Computed values

| Crystal | Symmetry | Case | Theory | Calculated bandgap energy [eV] | measured |
|---|---|---|---|---|---|
| γ′-Ni<sub>3</sub>Al | Pm-3m | +2.4% biaxial strain in the (110) plane | r2SCAN+rVV10 | 0.00 | unstrained Ni3Al (Cu3Au type, Pm-3m): band gap 0 eV (a metal, no gap) |
| tetragonal CdNbPt<sub>2</sub> intermetallic | P4/mmm | - | HSE06 | 0.00 | - |